InGaZnO4 in the amorphous phase, In atom (bonded to 5 O; 2.68 Å from the defect) at an O vacancy holding two H (charge +2; as one H on metal and a hydroxyl; the missing O was bonded to 3 In; nearest metals In at 2.0 Å, In at 2.1 Å, In at 2.3 Å, Zn at 3.1 Å and In at 3.2 Å) | r2SCAN (remark: such values missed their lab check, which had only other elements; a learned potential made the glass) | ¹¹⁵In quadrupolar coupling constant C_Q -177 MHz | quadrupole asymmetry parameter η 0.52